monoclinic Hf2Zr2CN3 (space group C2/m), 2 + 2 superlattice by GGA-PBEsol -> average volume per atom 12 Å3/atom
tetragonal ordered Hf0.5Zr0.5O2 (space group P-4m2) by GGA-PBEsol -> average volume per atom 11 Å3/atom
ZrWN2 (space group P-3m1) by GGA-PBE -> mass per unit volume 11.23 g/cc, average nearest-neighbor distance ⟨dNN⟩ 2.229 Å, a-axis length 2.953 Å, length of lattice vector c 5.930 Å, avg. distance from Zr to its 6 NNs 2.325 Å
orthorhombic CoCuGaAs (space group Pmn2_1) by GGA-PBE -> E_f -0.1 eV atom⁻¹
trigonal WVSeSTe2 (space group P3m1), 1 + 1 superlattice by r²SCAN -> net spin moment 0.2 Bohr magnetons per atom
hexagonal ScInGa2O6 (space group P-6m2), 2 + 2 superlattice by WC -> hole eff. mass (directional harmonic avg.) 2.620 m0
orthorhombic TaWMo2As2P2 (space group Pmm2), 2 + 2 superlattice by r²SCAN -> mass per unit volume 10.23 g/cc, average nearest-neighbor distance ⟨dNN⟩ 2.500 Å, a-axis length 3.298 Å, unit-cell edge length b 13.23 Å, length of lattice vector c 5.721 Å, avg. distance from P to its 6 NNs 2.480 Å
trigonal ordered Ta0.5Nb0.5Se0.5S0.5Te (space group P3m1), 2 + 2 superlattice by r2SCAN+D3(BJ) -> E_f -0.8 eV atom⁻¹
In2SeS, sheet, two layers, turned 180°, Se over In by HSE06@PBE -> calculated E_gap 1.8 eV
GaSe, atomically thin sheet by DFT-LDA -> ionisation energy 6.1 eV
PbCl2, sheet, two layers, parallel, Cl over a deeper Cl by DFT-LDA -> electron affinity χ 4.4 eV
Al2SbAs (space group P-4m2), 4 + 4 superlattice by PET-OMAD-S+D3(BJ) (machine-learned potential) -> E_f -0.2 eV atom⁻¹